Simulation summary

compound	symmetry	system	method	remark	result
AgCuCdSiTe4	I-4, No. 82	-1% biaxial strain in the (110) plane	DFT-PBEsol	-	cell volume per atom 28.5 Å³ per atom
barium yttrium oxide	Fd-3m, No. 227	-	DFT-r2SCAN	-	cell length a 9.956 Å; density ρ 5.103 g cm⁻³; avg. NN distance rNN 2.332 Å
LiAlS2O8	C2/m, No. 12	-	SevenNet-0+D3(BJ) (machine-learned potential)	-	K0 57 GPa
BaAgO2	P4/mmm, No. 123	-	DFT-r2SCAN	-	density ρ 6.872 g cm⁻³; avg. NN distance rNN 2.306 Å; cell length a 4.273 Å; cell length c 3.668 Å; mean interatomic distance between silver and its 2 nearest neighbouring atoms 2.137 Å
Zr4CdGa	I422, No. 97	-2% uniaxial strain along [110]	rev-vdW-DF2	-	density of electronic states g(E) within roughly 0.2 eV on either side of the Fermi level 1.240 states/eV per atom
Li3CuCl4	R3m, No. 160	-	DFT-r2SCAN	-	frequency of the lowest Γ-point optical mode (negative values denote imaginary frequencies) 35.39 1/cm
Cs2BiOF5	I4mm	-	r2SCAN+D3(BJ)-ATM	without LO-TO splitting	highest Γ-point phonon frequency 687 1/cm
Mg2Cd2Zn2Te5Se	C2	-	DFT-PBEsol	-	ΔEf -0.57 eV/atom
Al4P2AsSb	R3m, No. 160	-	AK13	-	average ε∞ 7.401; n∞ (orientational average) 2.720
Na2Ga2O2SSe	Pm, No. 6	-2% biaxial strain in the (001) plane	DFT-r2SCAN	without LO-TO splitting	highest Γ-point phonon frequency 723 1/cm
LaScIn2N4	Cmmm	-	DFT-PBEsol	-	ΔEf -0.68 eV/atom
FrRuF6	R-3m, No. 166	-	DFT-HSE06	without LO-TO splitting	highest Γ-point phonon frequency 670 1/cm
TiTeHI	R3m, No. 160	on the lattice of TiSeHI	rVV10	without LO-TO splitting	highest Γ-point phonon frequency 853 1/cm
Co6Zn3Si2Ge	Cmmm, No. 65	-	DFT (LDA)	-	density of electronic states g(E) within roughly 0.4 eV on either side of the Fermi level 0.543 states/eV per atom; E_mix (ref. Co2ZnSi and Co2ZnGe, both P4/mmm) 10.67 meV per atom
LuIr4Au	F-43m, No. 216	-	DFT-HSE06	-	density of electronic states g(E) within roughly 0.2 eV on either side of the Fermi level 0.747 states/eV per atom
Y4AsBiSb2	Cmmm, No. 65	-3.6% biaxial strain in the (001) plane, other dimensions held	DFT-r2SCAN	-	calculated band gap Eg 0.00 eV
Si2CGe	P3m1	+2.4% biaxial strain in the (0001) plane	DFT-PBEsol	-	density of electronic states g(E) within roughly 0.2 eV on either side of the Fermi level 0.228 states/eV per atom; mean Fermi velocity ⟨vF⟩ 4.614 10⁵ m/s; Drude plasma energy ħω_p averaged over directions 3.142 eV; unscreened plasma energy in the basal plane 3.620 eV; c-axis Drude plasma frequency 1.845 eV; direction-averaged ρλ 25.78 10⁻¹⁶ Ω m²
SrSnSeO6	P312	on the lattice of CaSnSeO6	r2SCAN+D3(BJ)	-	frequency of the lowest Γ-point optical mode (negative values denote imaginary frequencies) 92.01 1/cm; average ε∞ 3.412; n∞ (orientational average) 1.847; birefringence (ne − no) -0.163
Ti2Zr2GeSi	P4mm, No. 99	-	LAK	doubtful: it includes the strain energy of another functional's geometry	ΔEf -0.35 eV/atom
In2Al2AsSb3	P-4m2, No. 115	-	HSEsol	without LO-TO splitting	highest Γ-point phonon frequency 341 1/cm
InGa5P3Sb3	P3m1, No. 156	-1% biaxial strain in the (11-20) plane	DFT-PBEsol	-	cell volume per atom 24.8 Å³ per atom
WSi2C3	Imm2, No. 44	+1.5% uniaxial strain along [001]	DFT-HSE06	-	cell volume per atom 11.2 Å³ per atom
La2S2HF	P-6m2, No. 187	-	DFT-PBEsol	-	ΔEf -2.40 eV/atom
Ti2Zn	P63/mmc, No. 194	on the lattice of Ti2Al	DFT-HSE06	doubtful: the cells may be in different spin or electronic states, so their differences needn't come from the stated change	net magnetization 0.69 μB/atom